Simulation summary

At the r²SCAN+U level, LiVSi$_{2}$O$_{6}$ (space group #14) shows an EFG V$_{zz}$ (Li) of -0.096 ×10²¹ V/m², an electric field gradient asymmetry η at the lithium nucleus of 0.55, a Li quadrupolar coupling magnitude of 0.093 MHz, a highest ν$_{NQR}$(Li) of 0.049 MHz, an EFG V$_{zz}$ (V) of -8.26 ×10²¹ V/m² and an electric field gradient asymmetry η at the vanadium nucleus of 0.03.
At the r²SCAN+rVV10 level, C$_{5}$H$_{10}$Cl$_{3}$MoO$_{2}$ (space group #2) shows an EFG V$_{zz}$ (Mo) of 13.0 ×10²¹ V/m², an electric field gradient asymmetry η at the molybdenum nucleus of 0.07, a Mo quadrupolar coupling magnitude of 6.94 MHz and a highest ν$_{NQR}$(Mo) of 2.08 MHz.
At the DFT-r2SCAN level, LaMnRuC$_{2}$ (space group #119) shows an EFG V$_{zz}$ (La) of -14.3 ×10²¹ V/m², an electric field gradient asymmetry η at the lanthanum nucleus of 0.00, a La quadrupolar coupling magnitude of 71.3 MHz, a highest ν$_{NQR}$(La) of 15.3 MHz, an EFG V$_{zz}$ (Mn) of 5.95 ×10²¹ V/m² and an electric field gradient asymmetry η at the manganese nucleus of 0.00.
At the DFT-r2SCAN level, BaSrSn$_{3}$ (space group #63) shows an EFG V$_{zz}$ (Ba) of -4.41 ×10²¹ V/m², an electric field gradient asymmetry η at the barium nucleus of 0.09, a Ba quadrupolar coupling magnitude of 25.1 MHz, a highest ν$_{NQR}$(Ba) of 12.6 MHz, an EFG V$_{zz}$ (Sr) of 1.29 ×10²¹ V/m² and an electric field gradient asymmetry η at the strontium nucleus of 0.63.
According to DFT-r2SCAN, ScZr$_{2}$Ru$_{2}$ (space group #63) has an EFG V$_{zz}$ (Sc) of -1.58 ×10²¹ V/m², an electric field gradient asymmetry η at the scandium nucleus of 0.23, a Sc quadrupolar coupling magnitude of 8.42 MHz and a highest ν$_{NQR}$(Sc) of 1.79 MHz.
At the DFT-r2SCAN level, Sc$_{3}$PN (space group #63) shows an EFG V$_{zz}$ (P) of -2.91 ×10²¹ V/m², an electric field gradient asymmetry η at the phosphorus nucleus of 0.15, an EFG V$_{zz}$ (N) of -1.39 ×10²¹ V/m², an electric field gradient asymmetry η at the nitrogen nucleus of 0.51, a N quadrupolar coupling magnitude of 0.688 MHz and a highest ν$_{NQR}$(N) of 0.603 MHz.
At the DFT-r2SCAN level, La$_{2}$MgSn$_{2}$ (space group #127) shows an EFG V$_{zz}$ (La) of 5.80 ×10²¹ V/m², an electric field gradient asymmetry η at the lanthanum nucleus of 0.77, a La quadrupolar coupling magnitude of 28.9 MHz, a highest ν$_{NQR}$(La) of 5.80 MHz, an EFG V$_{zz}$ (Mg) of -0.04 ×10²¹ V/m² and an electric field gradient asymmetry η at the magnesium nucleus of 0.00.
According to DFT-r2SCAN, Ti$_{5}$Ni$_{2}$Ge (space group #140) has an EFG V$_{zz}$ (Ni) of 7.93 ×10²¹ V/m², an electric field gradient asymmetry η at the nickel nucleus of 0.18, a Ni quadrupolar coupling magnitude of 31.1 MHz, a highest ν$_{NQR}$(Ni) of 15.6 MHz, an EFG V$_{zz}$ (Ge) of 7.08 ×10²¹ V/m² and an electric field gradient asymmetry η at the germanium nucleus of 0.00.
At the r²SCAN+rVV10 level, CsLiCeTe$_{3}$ (space group #11) shows an EFG V$_{zz}$ (Cs) of -3.32 ×10²¹ V/m², an electric field gradient asymmetry η at the cesium nucleus of 0.55, a Cs quadrupolar coupling magnitude of 0.276 MHz, a highest ν$_{NQR}$(Cs) of 0.057 MHz, an EFG V$_{zz}$ (Li) of -0.033 ×10²¹ V/m² and an electric field gradient asymmetry η at the lithium nucleus of 0.85.
At the DFT-r2SCAN level, La$_{2}$Ni$_{3}$PdP$_{4}$ (space group #115) shows an EFG V$_{zz}$ (La) of -1.15 ×10²¹ V/m², an electric field gradient asymmetry η at the lanthanum nucleus of 0.44, a La quadrupolar coupling magnitude of 5.73 MHz and a highest ν$_{NQR}$(La) of 1.20 MHz.
At the r²SCAN+rVV10 level, C$_{12}$H$_{16}$CdN$_{2}$O$_{10}$ (space group #2) shows an EFG V$_{zz}$ (N) of -7.23 ×10²¹ V/m², an electric field gradient asymmetry η at the nitrogen nucleus of 0.21, a N quadrupolar coupling magnitude of 3.57 MHz, a highest ν$_{NQR}$(N) of 2.87 MHz, an EFG V$_{zz}$ (Cd) of -8.43 ×10²¹ V/m² and an electric field gradient asymmetry η at the cadmium nucleus of 0.89.
According to DFT-r2SCAN, La$_{6}$YAl (space group #123) has an EFG V$_{zz}$ (Y) of -3.05 ×10²¹ V/m², an electric field gradient asymmetry η at the yttrium nucleus of 0.00, an EFG V$_{zz}$ (Al) of 0.47 ×10²¹ V/m², an electric field gradient asymmetry η at the aluminum nucleus of 0.00, an Al quadrupolar coupling magnitude of 1.65 MHz and a highest ν$_{NQR}$(Al) of 0.495 MHz.
According to r²SCAN+U, GdAg$_{2}$FeO$_{4}$ (space group #164) has an EFG V$_{zz}$ (Fe) of 7.06 ×10²¹ V/m² and an electric field gradient asymmetry η at the iron nucleus of 0.00.
According to DFT-r2SCAN, Y$_{3}$PtAu$_{2}$In$_{3}$ (space group #189) has an EFG V$_{zz}$ (Y) of -2.25 ×10²¹ V/m², an electric field gradient asymmetry η at the yttrium nucleus of 0.43, an EFG V$_{zz}$ (In) of -3.21 ×10²¹ V/m², an electric field gradient asymmetry η at the indium nucleus of 0.35, an In quadrupolar coupling magnitude of 59.9 MHz and a highest ν$_{NQR}$(In) of 9.89 MHz.
According to r²SCAN+rVV10, Y$_{4}$Te$_{3}$Se$_{2}$S$_{2}$ (space group #12) has an EFG V$_{zz}$ (Y) of 2.69 ×10²¹ V/m², an electric field gradient asymmetry η at the yttrium nucleus of 0.78, an EFG V$_{zz}$ (Se) of -2.95 ×10²¹ V/m², an electric field gradient asymmetry η at the selenium nucleus of 0.30, an EFG V$_{zz}$ (S) of -0.31 ×10²¹ V/m² and an electric field gradient asymmetry η at the sulfur nucleus of 0.77.
According to DFT-r2SCAN, Pd$_{3}$Au$_{2}$Al$_{2}$ (space group #12) has an EFG V$_{zz}$ (Al) of 1.75 ×10²¹ V/m², an electric field gradient asymmetry η at the aluminum nucleus of 0.29, an Al quadrupolar coupling magnitude of 6.19 MHz and a highest ν$_{NQR}$(Al) of 1.83 MHz.
At the DFT-r2SCAN level, BaMgInAl2 (space group Imm2) shows an EFG V$_{zz}$ (Ba) of 4.52 ×10²¹ V/m², an electric field gradient asymmetry η at the barium nucleus of 0.09, a Ba quadrupolar coupling magnitude of 25.8 MHz, a highest ν$_{NQR}$(Ba) of 12.9 MHz, an EFG V$_{zz}$ (Mg) of -1.22 ×10²¹ V/m² and an electric field gradient asymmetry η at the magnesium nucleus of 0.33.
At the DFT-r2SCAN level, Ca$_{4}$ZnO$_{5}$ (space group #79) shows an EFG V$_{zz}$ (Ca) of -1.64 ×10²¹ V/m², an electric field gradient asymmetry η at the calcium nucleus of 0.41, a Ca quadrupolar coupling magnitude of 1.62 MHz, a highest ν$_{NQR}$(Ca) of 0.342 MHz, an EFG V$_{zz}$ (Zn) of 0.49 ×10²¹ V/m² and an electric field gradient asymmetry η at the zinc nucleus of 0.00.
At the DFT-r2SCAN level, Sc$_{4}$RhPd$_{2}$ (space group #166) shows an EFG V$_{zz}$ (Rh) of 0.46 ×10²¹ V/m², an electric field gradient asymmetry η at the rhodium nucleus of 0.00, an EFG V$_{zz}$ (Pd) of -2.61 ×10²¹ V/m², an electric field gradient asymmetry η at the palladium nucleus of 0.00, a Pd quadrupolar coupling magnitude of 41.6 MHz and a highest ν$_{NQR}$(Pd) of 12.5 MHz.
According to DFT-r2SCAN, CoNi2Sn4 (space group C2/m) has an EFG V$_{zz}$ (Co) of -1.80 ×10²¹ V/m², an electric field gradient asymmetry η at the cobalt nucleus of 0.42, a Co quadrupolar coupling magnitude of 18.3 MHz, a highest ν$_{NQR}$(Co) of 3.84 MHz, an EFG V$_{zz}$ (Ni) of 2.81 ×10²¹ V/m² and an electric field gradient asymmetry η at the nickel nucleus of 0.06.
According to DFT-r2SCAN, La$_{2}$Ir$_{4}$CuSi$_{3}$ (space group #115) has an EFG V$_{zz}$ (La) of -4.20 ×10²¹ V/m², an electric field gradient asymmetry η at the lanthanum nucleus of 0.80, a La quadrupolar coupling magnitude of 20.9 MHz, a highest ν$_{NQR}$(La) of 4.17 MHz, an EFG V$_{zz}$ (Cu) of -1.06 ×10²¹ V/m² and an electric field gradient asymmetry η at the copper nucleus of 0.00.
At the DFT-r2SCAN level, Sc$_{2}$Pd$_{3}$Si$_{4}$ (space group #64) shows an EFG V$_{zz}$ (Sc) of -2.54 ×10²¹ V/m², an electric field gradient asymmetry η at the scandium nucleus of 0.83, a Sc quadrupolar coupling magnitude of 13.5 MHz and a highest ν$_{NQR}$(Sc) of 2.68 MHz.
According to DFT-r2SCAN, Gd$_{2}$Pd$_{6}$Si (space group #166) has an EFG V$_{zz}$ (Gd) of 1.88 ×10²¹ V/m², an electric field gradient asymmetry η at the gadolinium nucleus of 0.00, a Gd quadrupolar coupling magnitude of 57.6 MHz, a highest ν$_{NQR}$(Gd) of 28.8 MHz, an EFG V$_{zz}$ (Pd) of -8.35 ×10²¹ V/m² and an electric field gradient asymmetry η at the palladium nucleus of 0.76.
At the DFT-r2SCAN level, Sc$_{3}$TaO$_{7}$ (space group #63) shows an EFG V$_{zz}$ (Ta) of 38.9 ×10²¹ V/m², an electric field gradient asymmetry η at the tantalum nucleus of 0.21, a Ta quadrupolar coupling magnitude of 2982 MHz and a highest ν$_{NQR}$(Ta) of 636 MHz.